{"compound": "Ag3BiTe3", "space_group": "R-3", "system": "neutral vacancy on the Te sublattice, under tellurium-rich conditions", "method": "r2SCAN+rVV10", "formation energy E_f [eV]": 1.76}
{"compound": "Pr3AsBr3", "space_group": "I4132", "system": "neutral vacancy on the Br sublattice, under bromine-rich conditions", "method": "r2SCAN+rVV10", "formation energy E_f [eV]": 4.11}
{"compound": "Y2HfN3", "space_group": "Immm", "system": "neutral vacancy on the N sublattice, under nitrogen-rich conditions", "method": "r2SCAN", "formation energy E_f [eV]": 4.33}
{"compound": "CdZn3S4", "space_group": "P-43m", "system": "neutral vacancy on the Zn sublattice, under zinc-rich conditions", "method": "r2SCAN", "formation energy E_f [eV]": 4.63}
{"compound": "Sr3Pt2Zn", "space_group": "Pnma", "system": "neutral vacancy on the Pt sublattice, under platinum-rich conditions", "method": "PBEsol", "formation energy E_f [eV]": 1.57}
{"compound": "Na2MgGeO4", "space_group": "Pc", "system": "neutral vacancy on the Mg sublattice, under magnesium-rich conditions", "method": "r2SCAN", "formation energy E_f [eV]": 9.73}
{"compound": "Zr3BiN", "space_group": "Cmcm", "system": "neutral vacancy on the N sublattice, under nitrogen-rich conditions", "method": "r2SCAN", "formation energy E_f [eV]": 3.92}
{"compound": "La2MgPd2", "space_group": "P4/mbm", "system": "neutral vacancy on the Pd sublattice, under palladium-rich conditions", "method": "r2SCAN", "formation energy E_f [eV]": 1.75}
{"compound": "AgTa3O8", "space_group": "Ibam", "system": "neutral vacancy on the O sublattice, under oxygen-rich conditions", "method": "r2SCAN", "formation energy E_f [eV]": 4.61}
{"compound": "Rb4HfSe4", "space_group": "P42/nmc", "system": "neutral vacancy on the Se sublattice, under selenium-rich conditions", "method": "r2SCAN+rVV10", "formation energy E_f [eV]": 4.63}
{"compound": "PrFe3(BO3)4", "space_group": "R32", "system": "neutral vacancy on the O sublattice, under oxygen-rich conditions", "method": "r2SCAN+U", "formation energy E_f [eV]": 3.94}
{"compound": "La3Co4B4N3", "space_group": "I4/mmm", "system": "neutral vacancy on the N sublattice, under nitrogen-rich conditions", "method": "r2SCAN", "formation energy E_f [eV]": 1.84}
{"compound": "kesterite-type Cu2ZnSiTe4", "system": "neutral vacancy on the Te sublattice, under tellurium-rich conditions", "method": "r2SCAN+rVV10", "formation energy E_f [eV]": 2.75}
{"compound": "CuCd2GaTe4", "space_group": "I-42m", "system": "neutral Cd vacancy, Cd-rich", "method": "r2SCAN+rVV10", "formation energy E_f [eV]": 1.75}
{"compound": "MgVO3", "space_group": "Cmcm", "system": "neutral vacancy on the vanadium sublattice, under vanadium-rich conditions", "method": "r2SCAN+U", "formation energy E_f [eV]": 6.70}
{"compound": "half-Heusler MnPtSb", "system": "neutral vacancy on the Mn sublattice, under manganese-rich conditions", "method": "r2SCAN", "formation energy E_f [eV]": 1.65}
{"compound": "NiGeO2", "space_group": "P21/c", "system": "neutral vacancy on the O sublattice, under oxygen-rich conditions", "method": "r2SCAN+U", "formation energy E_f [eV]": 4.21}
{"compound": "HgTeO3", "space_group": "P-1", "system": "neutral vacancy on the O sublattice, under oxygen-rich conditions", "method": "r2SCAN", "formation energy E_f [eV]": 2.12}
{"compound": "Ba4Y2Cu7O15", "space_group": "Cmmm", "system": "neutral O vacancy, O-rich", "method": "r2SCAN", "formation energy E_f [eV]": 1.29}
{"compound": "ZrNiIr", "space_group": "Imma", "system": "neutral vacancy on the Ni sublattice, under nickel-rich conditions", "method": "r2SCAN", "formation energy E_f [eV]": 2.02}
{"compound": "B2 ScPd", "system": "neutral vacancy on the Sc sublattice, under scandium-rich conditions", "method": "PBEsol", "formation energy E_f [eV]": 2.30}
{"compound": "Y4HfN4", "space_group": "R-3m", "system": "neutral vacancy on the N sublattice, under nitrogen-rich conditions", "method": "r2SCAN", "formation energy E_f [eV]": 4.22}
{"compound": "Gd3CuO6", "space_group": "P-1", "system": "neutral Gd vacancy, Gd-rich", "method": "r2SCAN", "formation energy E_f [eV]": 11.97}
{"compound": "Li3Mg5PbBi3", "space_group": "R3m", "system": "neutral vacancy on the Mg sublattice, under magnesium-rich conditions", "method": "r2SCAN", "formation energy E_f [eV]": 1.07}
{"compound": "Sr2SmSbO6", "space_group": "P21/c", "system": "neutral O vacancy, O-rich", "method": "r2SCAN", "formation energy E_f [eV]": 4.81}
{"compound": "Ho5Tl3", "space_group": "I4/mcm", "system": "neutral Tl vacancy, Tl-rich", "method": "r2SCAN", "formation energy E_f [eV]": 2.25}
{"compound": "K3Nd(PO4)2", "space_group": "P21/m", "system": "neutral vacancy on the O sublattice, under oxygen-rich conditions", "method": "r2SCAN", "formation energy E_f [eV]": 4.93}
{"compound": "LiZr2N3", "space_group": "Cmcm", "system": "neutral N vacancy, N-rich", "method": "r2SCAN", "formation energy E_f [eV]": 1.79}
{"compound": "Cs2TaNiS4", "space_group": "C2/c", "system": "neutral vacancy on the Ta sublattice, under tantalum-rich conditions", "method": "r2SCAN+rVV10", "formation energy E_f [eV]": 5.49}
{"compound": "BiTeS", "space_group": "C2/m", "system": "neutral vacancy on the S sublattice, under sulfur-rich conditions", "method": "r2SCAN+rVV10", "formation energy E_f [eV]": 1.56}
{"compound": "RbTb2Ag3Te5", "space_group": "Cmcm", "system": "neutral vacancy on the Te sublattice, under tellurium-rich conditions", "method": "r2SCAN+rVV10", "formation energy E_f [eV]": 2.23}
{"compound": "Cs2V4O9", "space_group": "I-42d", "system": "neutral vacancy on the O sublattice, under oxygen-rich conditions", "method": "r2SCAN", "formation energy E_f [eV]": 5.00}